Calculated properties

The reaction Al* + 3 F* + HI(g) → Al vacancy + AlF2I(g) + HF(g) at a top Al atom (originally bonded to 5 F) on amorphous AlF3 model (cell area 1.39 nm²) was studied in ωB97M-V//r2SCAN+rVV10 (remark: r2SCAN+rVV10 missed its lab check on which materials etch; one site of one small amorphous model), where its total reaction energy per atom removed equals 4.52 eV.
The reaction Al* + 3 F* + CH3COOH(g) → Al vacancy + AlF2(CH3COO)(g) + HF(g) at a top Al atom (originally bonded to 3 O and 3 F) on fluorinated α-Al2O3(0001), with 15.3 F per nm² (1.37 nm² cell) was studied in rev-vdW-DF2//r2SCAN+rVV10 (remark: r2SCAN+rVV10 missed its lab check on which materials etch), where its total reaction energy per atom removed equals 3.60 eV.